| Compound | Space group | System | Method | Remark | Result |
|---|---|---|---|---|---|
| GdAu₂Mg | Fm3̄m | - | DFT-PBEsol | - | minimum optical phonon frequency ω_min at the Γ point (imaginary modes negative) 58.61 cm⁻¹ |
| Sr₂PdAg | P4/mmm | - | MACE-MPA-0 (machine-learned potential) | - | minimum optical phonon frequency ω_min at the Γ point (imaginary modes negative) 56.27 cm⁻¹ |
| VZnCd₂Al₃ | C2/m | - | SevenNet-l3i5 (machine-learned potential) | - | minimum optical phonon frequency ω_min at the Γ point (imaginary modes negative) 34.20 cm⁻¹ |
| Rh2CoNiAl4 | R-3m | - | DFT-PBEsol | - | minimum optical phonon frequency ω_min at the Γ point (imaginary modes negative) 122.5 cm⁻¹ |
| CuCNSe | P6₃mc | - | DFT-PBEsol | - | minimum optical phonon frequency ω_min at the Γ point (imaginary modes negative) 23.98 cm⁻¹; mean electronic dielectric constant ε∞ 5.003; photon energy at which the absorption coefficient reaches 10 μm⁻¹ 3.065 eV; reflectance at 589 nm 21.11 %; real part of the complex refractive index at 589 nm 2.697; imaginary refractive index (589 nm) 0.080 |
| Sr₄Zn | I4/mmm | - | hybrid DFT (HSE06) | - | minimum optical phonon frequency ω_min at the Γ point (imaginary modes negative) 42.01 cm⁻¹ |
| PbZrN2 | R-3m | - | vdW-DF3-opt2 | - | minimum optical phonon frequency ω_min at the Γ point (imaginary modes negative) -72.65 cm⁻¹ |
| C4H11NO2 | P21/c | at 3 GPa | CHGNet 0.3.0+D3(BJ) (machine-learned potential) | - | minimum optical phonon frequency ω_min at the Γ point (imaginary modes negative) 51.61 cm⁻¹ |
| Mg₃MnO₄ | Cmmm | - | MACE-MPA-0 (machine-learned potential) | not the ground state | minimum optical phonon frequency ω_min at the Γ point (imaginary modes negative) 155.3 cm⁻¹ |
| Ti₃Ni₄Ge₄ | Immm | - | PET-OMat-S (machine-learned potential) | - | minimum optical phonon frequency ω_min at the Γ point (imaginary modes negative) 91.73 cm⁻¹ |
| Co₂NiPd₂Al₅ | P1̄ | - | MACE-MPA-0 (machine-learned potential) | - | minimum optical phonon frequency ω_min at the Γ point (imaginary modes negative) 95.12 cm⁻¹ |
| TlRbK₂Cl₄ | P2/m | - | DFT-PBEsol | - | minimum optical phonon frequency ω_min at the Γ point (imaginary modes negative) 37.40 cm⁻¹; mean electronic dielectric constant ε∞ 2.816; photon energy at which the absorption coefficient reaches 10 μm⁻¹ 4.488 eV; reflectance at 589 nm 8.724 %; real part of the complex refractive index at 589 nm 1.838; imaginary refractive index (589 nm) 0.000 |
| Na₆SnS₄ | P6₃mc | - | PET-OMat-S (machine-learned potential) | - | minimum optical phonon frequency ω_min at the Γ point (imaginary modes negative) -27.96 cm⁻¹ |
| C₈H₄N₂S₂ | P2₁/c | - | r2SCAN+D3(BJ) | - | minimum optical phonon frequency ω_min at the Γ point (imaginary modes negative) 35.73 cm⁻¹ |
| C₁₀H₆S₂ | P1̄ | at 3 GPa | r2SCAN+D3(BJ) | - | minimum optical phonon frequency ω_min at the Γ point (imaginary modes negative) 54.80 cm⁻¹ |
| Ag₃Cu₃Al | R3m | - | EAM (force field) | - | minimum optical phonon frequency ω_min at the Γ point (imaginary modes negative) 36.68 cm⁻¹ |
| Ni₅Cu₇ | P3m1 | - | EAM (force field) | - | minimum optical phonon frequency ω_min at the Γ point (imaginary modes negative) 29.16 cm⁻¹ |
| Ir₃Ge | Fm3̄m | - | DFT (LDA) | - | minimum optical phonon frequency ω_min at the Γ point (imaginary modes negative) -88.79 cm⁻¹ |
| Sc4Sb2SiP | P-3m1 | - | MACE-MPA-0 (machine-learned potential) | - | minimum optical phonon frequency ω_min at the Γ point (imaginary modes negative) 72.99 cm⁻¹ |
| Sn₃GaN | Cmcm | - | DFT (r2SCAN) | - | minimum optical phonon frequency ω_min at the Γ point (imaginary modes negative) -241.3 cm⁻¹ |
| NiAgCu₂ | P2/m | - | EAM (force field) | - | minimum optical phonon frequency ω_min at the Γ point (imaginary modes negative) 35.58 cm⁻¹ |
| Sc₃RuIr₂Al₃ | P6̄2m | - | PET-OMAD-S (machine-learned potential) | - | minimum optical phonon frequency ω_min at the Γ point (imaginary modes negative) 89.93 cm⁻¹ |
| Ag₆InSn | P6̄m2 | - | PET-OMAD-S (machine-learned potential) | - | minimum optical phonon frequency ω_min at the Γ point (imaginary modes negative) 54.75 cm⁻¹ |
| Si₂H₂Cl₄ | P2₁/c | - | HSE06+D3 | - | minimum optical phonon frequency ω_min at the Γ point (imaginary modes negative) 32.16 cm⁻¹ |
| C₁₀H₁₄FeN₄O₁₂ | P1̄ | at 2 GPa | r2SCAN+rVV10 | - | minimum optical phonon frequency ω_min at the Γ point (imaginary modes negative) 68.01 cm⁻¹ |
| Ca₃Cu₃As₂Sb | P6̄2m | - | MACE-MPA-0 (machine-learned potential) | - | minimum optical phonon frequency ω_min at the Γ point (imaginary modes negative) 60.64 cm⁻¹ |
| Ta₂NbGe₂ | P4/mbm | - | DFT-PBEsol | - | minimum optical phonon frequency ω_min at the Γ point (imaginary modes negative) 70.76 cm⁻¹ |
| TaTi₆ | I4/mmm | - | PET-MAD-S 1.6 (machine-learned potential) | - | minimum optical phonon frequency ω_min at the Γ point (imaginary modes negative) 70.02 cm⁻¹ |
| C₂₆H₁₀F₄S₄ | P2₁/c | at 2 GPa | PET-MAD-S 1.6+D3(BJ) (machine-learned potential) | - | minimum optical phonon frequency ω_min at the Γ point (imaginary modes negative) 23.95 cm⁻¹ |
| Co2WGe2 | I4/mmm | - | hybrid DFT (HSE06) | - | minimum optical phonon frequency ω_min at the Γ point (imaginary modes negative) 24.94 cm⁻¹ |
| Nb₂CrSi₆ | C222 | - | MACE-MPA-0 (machine-learned potential) | - | minimum optical phonon frequency ω_min at the Γ point (imaginary modes negative) 168.9 cm⁻¹ |
| Mg₄IrCu₃ | P4/mmm | - | SevenNet-0 (machine-learned potential) | - | minimum optical phonon frequency ω_min at the Γ point (imaginary modes negative) 42.19 cm⁻¹ |